| Crystal | System | Method | Np↑ − Np↓ in the atom's PAW sphere [electrons] |
|---|---|---|---|
| low quartz (silicon dioxide) | oxygen divacancy, charge -1, spin 1/2, about C2 symmetry, nucleus: O with 2 Si at 1.59 to 1.66 Å, 3.27 Å from the atom with the most spin, mean of 2 alike | HSE | 0.002 |